DFT results

The (11-20) surface of Co2Ni7 [P-31m] (4.2 Å film) was studied in r2SCAN, where its work function equals 4.6 eV. Within optB88-vdW, an atomically thin sheet of Nb3SBr7 [P3m1, No. 156] (3-layer stack) (remark: doubtful) is found to have a work function of 6.1 eV. TaNbC2 (100) [P4/nmm, No. 129] (film thickness 9.4 Å) was studied in r2SCAN, where its density of states within about 0.2 eV of the Fermi level equals 0.357 states/eV per atom. Within HISS+SOC, a (100) film of Y2IrSi2 (about 13 Å thick (on the ordered crystal's own axes), with Sc for the outermost Y) is found to have a density of states within about 0.2 eV of the Fermi level of 0.425 states/eV per atom. The Se_P defect (site 3 of 3) in Ga8P3As5 [Cm, No. 8] (1-in-6 replacement) was studied in HSE06 (remark: doubtful: it includes the strain energy of another functional's geometry), where its substitution energy equals 0.9 eV. The Pb_Sc defect in thortveitite-type scandium pyrogermanate [C2/m, No. 12] (12.5% Pb doping) was studied in r²SCAN+rVV10, where its net spin moment of the cell equals 1 μB and its largest spin moment on one atom equals 0.198 μB. The Hf_Ca defect in CaPtPdIn [F-43m, No. 216] (1-in-8 replacement) was studied in HSE06, where its substitution energy equals -1.1 eV. NiAu6Cu5 (001) [Immm, No. 71] (film thickness 17.9 Å) was studied in HSE03, where its calculated band gap equals 0.0 eV. P substituting for As in MoAs [P3m1] (1 in 18) was studied in PBEsol, where its density of states within about 0.4 eV of the Fermi level equals 0.467 states/eV per atom. The (100) surface of Y8ZnAl2 [C2/m] (8.8 Å film) was studied in HISS (remark: doubtful: it includes the strain energy of another functional's geometry), where its surface energy equals 1.3 J/m2. Within HSE06, a (001)-oriented film of Ca8Mg2Rh (thickness ≈ 13 Å, indices referred to the ordered cell, Li substituted for the outermost Ca) is found to have a density of states within about 0.2 eV of the Fermi level of 0.647 states/eV per atom. Within r2SCAN, Pd4Fe3Pt5Co4Ni4 [I4mm, No. 107] (remark: doubtful: it includes the strain energy of another functional's geometry) is found to have an energy of mixing from PdFe2CoNi and PdPt2CoNi in the P4mm structure of 14.02 meV/atom. The Ag_Zn defect in zinc-blende ZnS [F-43m, No. 216] (1-in-27 replacement) was studied in r2SCAN, where its substitution energy equals 2.7 eV. Within r²SCAN+rVV10, the Hg_Zn defect in Mg3Sc2Au2Zn [P-4m2, No. 115] (1-in-4 replacement) is found to have a density of states within about 0.4 eV of the Fermi level of 0.452 states/eV per atom. Within HSEsol, K2SnBr4 (100) [C2/m, No. 12] (film thickness 18.6 Å) is found to have an ionization energy of 5.6 eV. Within GAM, Cs2Ca2PAs [P4mm, No. 99] is found to have a mean electronic relative permittivity of 6.071 and a long-wavelength refractive index (mean over directions) of 2.464. Cs2LiSb [Cmcm, No. 63] was studied in PBEsol+D3 (remark: doubtful), where its hole mass (harmonic mean over directions) equals 2.331 m_e. Ni3Fe (100) [P4/nmm, No. 129] (film thickness 7.3 Å) was studied in r²SCAN+rVV10, where its density of states within about 0.2 eV of the Fermi level equals 0.858 states/eV per atom, its spin polarisation near the Fermi level equals -61.24 % and its largest spin moment on one atom equals 3.114 μB. Within r2SCAN, Ag2TaPO6 [C2/m] is found to have a calculated band gap of 2.6 eV. Pd6SnSb2 (10-10) [P-62m, No. 189] (film thickness 6.4 Å) was studied in r²SCAN+SOC, where its work function equals 4.5 eV. Within r2SCAN, the Cs_K defect (site 2 of 2) in K2NaSbCl6 [R3, No. 146] (1-in-8 replacement) is found to have a substitution energy of -0.2 eV. The Mo_Te^× defect (3-fold site) in BaMo6Te8 [R-3, No. 148] (30-atom supercell) was studied in LDA (remark: doubtful: the average over energy may be far from the value at the Fermi level itself, and can even change the other way), where its density of states within about 0.4 eV of the Fermi level equals 0.313 states/eV per atom. The Zn_Ni defect (4-fold site) in AuNi5Te8 [I-4m2, No. 119] (1-in-10 replacement) was studied in SevenNet-0 (machine-learned potential), where its substitution energy equals -0.4 eV. Within r²SCAN+D3(BJ), the C_N defect in Ta3Zn2N [P4132, No. 213] (1-in-4 replacement) is found to have a substitution energy of 1.5 eV. The (010) surface of CuSbSe [Pnma] (6.1 Å film) was studied in r2SCAN, where its ionization energy equals 4.9 eV. Within r2SCAN, the v_Zn^× defect in a sheet of SnZnSeTe (36-atom supercell) is found to have a calculated widest gap near the Fermi level of 1.266 eV and a calculated gap between filled and empty levels of 0.020 eV. The Nb_Zr defect (site 3 of 3) in HfZr5In6 [Immm, No. 71] (1-in-15 replacement) was studied in r2SCAN, where its lattice constant a equals 4.418 Å, its lattice constant b equals 8.883 Å, its lattice constant c equals 13.26 Å, its mean distance from the doped site to its 12 nearest neighbours equals 3.096 Å and its change in volume per atom equals -0.709 %. BaPdO3 [C2/m] was studied in r²SCAN+rVV10, where its calculated band gap equals 1.8 eV. Sc2Zn (100) [I4/mmm, No. 139] (film thickness 6.5 Å) was studied in HISS, where its density of states within about 0.2 eV of the Fermi level equals 0.830 states/eV per atom. BaLaNiRuO6 [I-4] was studied in r2SCAN, where its lattice constant a equals 5.581 Å and its lattice constant c equals 8.023 Å. Within WC, the (11-20) surface of K2Na2HgAs2 [R-3m] (13.3 Å film) is found to have an electron affinity of 2.7 eV. Measurements on bulk MoRh (phase not stated) find a band gap of 0 eV (a metal, no gap). Within LDA, B19 MoRh (100) (film thickness 13.1 Å) is found to have a calculated band gap of 0.0 eV.